- gaseous AsClBr2⁻, doublet, anion of: dibromochloroarsine: ωB97X-D3(BJ) d(As–Cl) 2.184 Å, As(center)–Br(ligand) distance 2.603 Å, ∠Br–As–Br 175 deg, bond angle ∠(Br–As–Cl) 93 deg